When interstitial Ni in ceria (CeO2) (space group Fm-3m) is calculated with r2SCAN (remark: this charge state isn't settled), the net atomic charge of Ni from Bader analysis, defect charge state +6 is 1.46 e, the net atomic charge of Ni from Bader analysis, defect charge state +3 is 1.24 e, the net atomic charge of Ni from Bader analysis, defect charge state +2 is 1.14 e, the net atomic charge of Ni from Bader analysis, defect charge state +1 is 0.85 e and the net atomic charge of Ni from Bader analysis, defect charge state 0 is 0.68 e.